orthorhombic HfGeTe4(010) deposited on orthorhombic Bi2GeO5(110) by r2SCAN+rVV10 with HSE06 band edges => valence band offset of HfGeTe4 with respect to Bi2GeO5 1.75 eV, conduction band offset of HfGeTe4 with respect to Bi2GeO5 -1.13 eV
P63/mmc BN(0001) on I-42d CuGaS2(110), fit 2 by r2SCAN+rVV10 with HSE06 band edges => valence band offset of BN with respect to CuGaS2 -0.564 eV, conduction band offset of BN with respect to CuGaS2 2.77 eV
tetragonal ZrSiO4(110) deposited on SiO2(101) (P41212) by r2SCAN+rVV10 with HSE06 band edges => valence band offset of ZrSiO4 with respect to SiO2 0.0442 eV, conduction band offset of ZrSiO4 with respect to SiO2 -1.02 eV
rhombohedral TeO3(11-20) deposited on tetragonal AgGaTe2(110) by r2SCAN+rVV10 with HSE06 band edges => valence band offset of TeO3 with respect to AgGaTe2 -3.34 eV, conduction band offset of TeO3 with respect to AgGaTe2 -1.25 eV
Amm2 KNbO3(100) on Pm-3m BaSnO3(100) by r2SCAN+rVV10 with HSE06 band edges => valence band offset of KNbO3 with respect to BaSnO3 -1.05 eV, conduction band offset of KNbO3 with respect to BaSnO3 -0.343 eV
cubic CaS(100) deposited on cubic TiCoSb(110) by r2SCAN+rVV10 with HSE06 band edges => valence band offset of CaS with respect to TiCoSb -2.01 eV, conduction band offset of CaS with respect to TiCoSb -0.0159 eV
R-3m TlBiS2(0001) on F-43m InP(111)B by r2SCAN+rVV10 with HSE06 band edges => valence band offset of TlBiS2 with respect to InP -0.115 eV, conduction band offset of TlBiS2 with respect to InP -1.10 eV
orthorhombic AgCd2GaS4(110) deposited on hexagonal ZnO(10-10) by r2SCAN+rVV10 with HSE06 band edges => valence band offset of AgCd2GaS4 with respect to ZnO 0.868 eV, conduction band offset of AgCd2GaS4 with respect to ZnO 0.572 eV
orthorhombic SrZrO3(001) deposited on cubic LiAlGe(110) by r2SCAN+rVV10 with HSE06 band edges => valence band offset of SrZrO3 with respect to LiAlGe -4.81 eV, conduction band offset of SrZrO3 with respect to LiAlGe 0.170 eV
P63cm GdInO3(11-20) on I-42d CuGaSe2(101) by r2SCAN+rVV10 with HSE06 band edges (remark: 4f levels left out) => valence band offset of GdInO3 with respect to CuGaSe2 -1.86 eV, conduction band offset of GdInO3 with respect to CuGaSe2 0.314 eV
I-42d SiO2(110) on I41/amd TiO2(101) by r2SCAN+rVV10 with HSE06 band edges => valence band offset of SiO2 with respect to TiO2 -0.948 eV, conduction band offset of SiO2 with respect to TiO2 3.29 eV
hexagonal MoTe2(0001) deposited on trigonal AlPO4(0001) by r2SCAN+rVV10 with HSE06 band edges => valence band offset of MoTe2 with respect to AlPO4 3.06 eV, conduction band offset of MoTe2 with respect to AlPO4 -3.58 eV
rhombohedral AlF3(10-14) deposited on monoclinic La2SiO5(100), lattice match 2 by r2SCAN+rVV10 with HSE06 band edges => valence band offset of AlF3 with respect to La2SiO5 -4.97 eV, conduction band offset of AlF3 with respect to La2SiO5 -0.464 eV
Pnma LaRhO3(100) on P-43m Cu3VS4(110) by r2SCAN+rVV10 with HSE06 band edges => valence band offset of LaRhO3 with respect to Cu3VS4 -0.331 eV, conduction band offset of LaRhO3 with respect to Cu3VS4 -0.187 eV
orthorhombic Zn2SnO4(001) [spinel (100)] deposited on monoclinic Ba2ZnO3(010) by r2SCAN+rVV10 with HSE06 band edges => valence band offset of Zn2SnO4 with respect to Ba2ZnO3 -0.668 eV, conduction band offset of Zn2SnO4 with respect to Ba2ZnO3 -2.32 eV
P4/nmm PrOCl(001) on Fm-3m MgSe(100) by r2SCAN+rVV10 with HSE06 band edges (remark: 4f levels left out) => valence band offset of PrOCl with respect to MgSe -2.62 eV, conduction band offset of PrOCl with respect to MgSe 0.735 eV
hexagonal ZnS(10-10) [4H polytype] deposited on monoclinic ScTaO4(11-1) by r2SCAN+rVV10 with HSE06 band edges => valence band offset of ZnS with respect to ScTaO4 2.19 eV, conduction band offset of ZnS with respect to ScTaO4 -0.157 eV
HfO2(010) (Pbca) deposited on orthorhombic Y3TaO7(010) by r2SCAN+rVV10 with HSE06 band edges => valence band offset of HfO2 with respect to Y3TaO7 -2.01 eV, conduction band offset of HfO2 with respect to Y3TaO7 -1.07 eV
cubic TiPtGe(100) deposited on tetragonal CdSiAs2(101), lattice match 2 by r2SCAN+rVV10 with HSE06 band edges => valence band offset of TiPtGe with respect to CdSiAs2 0.235 eV, conduction band offset of TiPtGe with respect to CdSiAs2 0.285 eV
trigonal SnSe2(0001) deposited on cubic MgTe2(110) by r2SCAN+rVV10 with HSE06 band edges => valence band offset of SnSe2 with respect to MgTe2 -0.579 eV, conduction band offset of SnSe2 with respect to MgTe2 -1.05 eV
P4/nmm LiOH(001) on P63mc ZnO(10-10) by r2SCAN+rVV10 with HSE06 band edges => valence band offset of LiOH with respect to ZnO -1.31 eV, conduction band offset of LiOH with respect to ZnO 2.35 eV
cubic ZnSe(110) deposited on TiO2(112) (I41/amd) by r2SCAN+rVV10 with HSE06 band edges => valence band offset of ZnSe with respect to TiO2 2.91 eV, conduction band offset of ZnSe with respect to TiO2 1.66 eV
P63mc GaN(11-20) on Fm-3m CdO(100), fit 2 by r2SCAN+rVV10 with HSE06 band edges => valence band offset of GaN with respect to CdO 0.687 eV, conduction band offset of GaN with respect to CdO 3.01 eV
R-3m CdCN2(01-12) on F-43m CdSe(100) by r2SCAN+rVV10 with HSE06 band edges => valence band offset of CdCN2 with respect to CdSe -0.419 eV, conduction band offset of CdCN2 with respect to CdSe 1.79 eV
trigonal SrMg2As2(10-11) deposited on tetragonal CuInS2(103) by r2SCAN+rVV10 with HSE06 band edges => valence band offset of SrMg2As2 with respect to CuInS2 -0.113 eV, conduction band offset of SrMg2As2 with respect to CuInS2 0.557 eV
rhombohedral AgScO2(0001) deposited on cubic Si(111), lattice match 3 by r2SCAN+rVV10 with HSE06 band edges => valence band offset of AgScO2 with respect to Si -0.471 eV, conduction band offset of AgScO2 with respect to Si 1.93 eV
hexagonal Li3As(0001) deposited on monoclinic BiVO4(010) by r2SCAN+rVV10 with HSE06 band edges => valence band offset of Li3As with respect to BiVO4 2.70 eV, conduction band offset of Li3As with respect to BiVO4 0.644 eV
P4mm PbTiO3(100) on F-43m ZnTe(110) by r2SCAN+rVV10 with HSE06 band edges => valence band offset of PbTiO3 with respect to ZnTe -1.09 eV, conduction band offset of PbTiO3 with respect to ZnTe -0.265 eV
tetragonal Sm2O2Te(101) deposited on cubic AlP(110) by r2SCAN+rVV10 with HSE06 band edges (remark: 4f levels left out) => valence band offset of Sm2O2Te with respect to AlP 0.731 eV, conduction band offset of Sm2O2Te with respect to AlP 0.491 eV
P-3m1 PtS2(0001) on I-42m Cu2CdSiTe4(001) by r2SCAN+rVV10 with HSE06 band edges => valence band offset of PtS2 with respect to Cu2CdSiTe4 -0.701 eV, conduction band offset of PtS2 with respect to Cu2CdSiTe4 -0.641 eV
orthorhombic CsS(011) deposited on cubic Ge(110) by r2SCAN+rVV10 with HSE06 band edges => valence band offset of CsS with respect to Ge -0.906 eV, conduction band offset of CsS with respect to Ge 1.13 eV
hexagonal MoS2(0001) deposited on rhombohedral Sb2Te3(0001) by r2SCAN+rVV10 with HSE06 band edges => valence band offset of MoS2 with respect to Sb2Te3 -0.876 eV, conduction band offset of MoS2 with respect to Sb2Te3 0.359 eV